Computed values

AlTi2C (space group No. 194), B at an interstitial site, most stable site, B next to 3 Al
functional: r²SCAN
shortest B-Al distance: 2.12 Å
distance of B from the nearest ideal Al site: 1.76 Å